r2SCAN, from the elastic constants gives Mn2Ga3 in P4/m a compressional wave speed in the polycrystal of 4.79 km/s, a polycrystalline transverse sound velocity of 2.81 km/s and an elastic Debye temperature of 381 K.
r2SCAN, from the elastic constants predicts that MgSc2O4 in Fd-3m has a compressional wave speed in the polycrystal of 8.64 km/s, a polycrystalline transverse sound velocity of 4.78 km/s and an elastic Debye temperature of 690 K.
r2SCAN, from the elastic constants gives LaIr2Ga3 in Cmcm a compressional wave speed in the polycrystal of 4.24 km/s, a polycrystalline transverse sound velocity of 2.08 km/s and an elastic Debye temperature of 260 K.